Formula & Case & Functional & Remark & Zn 2p3/2 relative binding energy (substrate line set to zero) [eV] \\
\hline
amorphous InGaZnO4 with 6.9 OH groups/nm² & surface Zn atom (bonded to 3 O, and to O of the adsorbate; 3.4 Å below the adsorbate-free surface's top heavy atom) beside the adsorbed product of the step O-Zr(NEtMe)3* + H2O → O-Zr(NEtMe)2(OH)* + HNEtMe (earlier: Zr(NEtMe)4 binds at O-H and loses NEtMe as HNEtMe), areal coverage of 0.86 per square nanometer & PBEsol ΔSCF on r2SCAN+rVV10 geometries & its lab check passed, but had no case like this; one small patch, and a learned potential made the glass; the surface is metastable, as it has a lower form; the product may have lower forms & 0.03 \\